{"compound": "α-cristobalite SiO2(101) with an F coverage of 4.9 nm⁻²", "system": "etch step (*O)SiF3 + Cl(g) → *O• + SiClF3(g) (Cl• breaking the last Si-O back bond, from the Si side; once the site has reacted with 2 HF), 1.63 nm² supercell", "method": "rev-vdW-DF2//r2SCAN+rVV10", "remark": "not checked against measurements; without the halogen atom's spin-orbit coupling", "reactant adsorption energy before reaction (negative means binding) [eV]": -0.33, "overall reaction energy, separated reactants to separated products [eV]": 1.09, "energy of reaction from the isolated reactants to the adsorbed products, without desorption [eV]": 0.76}
{"compound": "cleavage of AlCl2I* into AlCl2* and I* on Al/Cu-terminated η2-CuAl(001) (setting with b shortest and a longest)", "method": "harmonic transition-state theory on optB88-vdW//rev-vdW-DF2", "remark": "the same calculation in rev-vdW-DF2 missed its lab check on barriers", "log10(k_f/s⁻¹) at 200 °C": 9.4, "log10(k_f/s⁻¹) at 300 °C": 10.1, "log10(k_f/s⁻¹) at 400 °C": 10.5, "log10 of the reverse rate constant in s⁻¹ at 300 °C, per site at unit coverages": 9.8, "log10 of the reactive sticking probability at 300 °C": 0.0}
{"compound": "gas-phase reaction Ge(OAc)2 → Ge(OAc) + OAc", "method": "a collision-limit estimate on PBE0-D3(BJ)", "remark": "not checked against measurements", "upper bound on log10(k∞/s⁻¹) at 200 °C": -23.3, "upper bound on log10(k∞/s⁻¹) at 300 °C": -15.9, "upper bound on log10(k∞/s⁻¹) at 400 °C": -10.7}
{"compound": "Si (silicon)", "system": "selenium–tellurium defect pair (SeSi–TeSi), spin magnetic moments of 0 and 1 μB in charge states +2 and +1, respectively", "method": "DFT-r2SCAN", "generalised configuration coordinate offset ΔQ between the +2 and +1 charge states [amu^½ Å]": 0.94, "largest shift in atomic position between the relaxed +2 and +1 charge states [angstrom]": 0.09}
{"compound": "ZrCl4 on Cl-terminated Ge(111), all top-layer Ge dangling bonds capped by Cl", "system": "coverage 0.80 × 10¹⁴ cm⁻², molecular state", "method": "rev-vdW-DF2//r2SCAN+rVV10", "remark": "not checked against measurements", "adsorption energy (negative if bound) [eV]": -0.30}
{"compound": "clean (111) surface of Cu2O", "system": "O atom (bonded to H and C; donating 2 H bonds to O) of intact adsorbed acetylacetone (enol), adsorbate coverage of 0.81 per nm²", "method": "r2SCAN on r2SCAN+rVV10 geometries", "remark": "another termination may be more stable; the surface is metastable, as it has a lower form; includes a rearrangement of the slab", "ground-state Bader charge of O [e]": -1.25}
{"compound": "acetic acid vapor adsorbed on unpassivated Ni(100)", "system": "coverage 1.04 × 10¹⁴ cm⁻², molecular state", "method": "vdW-DF2", "remark": "the same calculation in r2SCAN+rVV10 missed its lab check", "adsorption energy (negative if bound) [eV]": -0.24}
{"compound": "cyclo[CCH2CHCHCHCHCH2CH] adsorbed on the mixed Al/Cu termination of θ-CuAl2(101)", "method": "rev-vdW-DF2", "remark": "the surface itself rearranges", "net charge of the adsorbed species by Bader analysis [e]": -2.04, "Δφ on adsorption at 1.41 nm² per adsorbate [eV]": -0.46, "maximum harmonic vibrational wavenumber of the adsorbate [cm-1]": 2988}
{"compound": "wurtzite ZnO with Ge on 2.08% of the cation sites and compensating vacancies on 2.08% of the cation sites", "system": "stress-free, one quasi-random Zn46GeO48 cell, uniform polarization reversal through the layered hexagonal structure", "method": "DFT-PBEsol", "remark": "not checked against measurements", "polarization switching barrier [meV per formula unit]": 105.2, "reaction energy of polarization switching, E_final − E_initial, without dopant rearrangement [meV per formula unit]": 0.0, "c-axis spontaneous polarization, half the polarization change on switching [μC/cm²]": 85.2}
{"compound": "tetragonal rutile stannic oxide", "system": "magnesium incorporated on the tin sublattice (MgSn), spin magnetic moments of 3 and 2 μB in charge states +1 and 0, respectively", "method": "DFT-HSE06", "remark": "the same atoms are lower as another defect; the spin is unsure; such values missed their lab check", "ħω_eff, charge state q = +1, along the +1/0 configuration coordinate [meV]": 30, "Franck–Condon energy E_FC in final charge state 0, from the ground-state geometry of initial charge state +1 [eV]": 1.06, "Huang–Rhys factor S for relaxation in charge state 0 from the geometry of charge state +1": 26, "ħω_eff, charge state q = 0, along the +1/0 configuration coordinate [meV]": 35, "full width at half maximum of the emission band at 0 K for electron capture at charge +1 [eV]": 0.46}
{"compound": "gas-phase proton-transfer reaction Si(CH3)4 + PH3 → CH3Si(CH3)2PH2 + CH4", "method": "ωB97X-D3(BJ)", "internuclear separation of the reacting Si–C bond in the first reactant [angstrom]": 1.88, "Si–C Mayer bond order in the first reactant (reacting bond)": 1.12, "Si partial charge in the first reactant (Hirshfeld scheme) [e]": 0.39, "second reactant's reacting H–P bond length [angstrom]": 1.42, "Mayer bond index for the H-P bond that reacts in the second reactant": 0.98}
{"compound": "isolated-molecule (gas-phase) reaction V(N(CH3)2)4 + HCOOH → V(N(CH3)2)3(HCOO) + HN(CH3)2", "method": "r2SCAN-D4//ωB97X-D3(BJ)", "remark": "the same calculation in ωB97M-V missed its lab check on transition metals' reaction enthalpies", "molar reaction enthalpy Δ_rH at T = 298 K [kJ/mol]": -66.2}